Computed values

r²SCAN+rVV10 gives C₇H₇CuNO₆ [#15] a net magnetic moment of 0.05 μB per atom.
r2SCAN gives Fe₂Co [#139] a net magnetic moment of 2.48 μB per atom.
r2SCAN gives Ba₃Lu₂OsO₉ [#164] a net magnetic moment of 0.13 μB per atom.
r2SCAN gives Na₃InCr₂S₆ [#12] a net magnetic moment of 0.50 μB per atom.
r2SCAN gives K3LiCu2F9 [P-3m1] a net magnetic moment of 0.00 μB per atom.
r²SCAN+U gives Rb2Ba2NpO6 [C2/m] a net magnetic moment of 0.09 μB per atom.
r2SCAN gives Y₁₀Sn₃Te₃ [#189] a net magnetic moment of 0.19 μB per atom.
r²SCAN+U gives Na2CuCl4 [C2/m] a net magnetic moment of 0.00 μB per atom.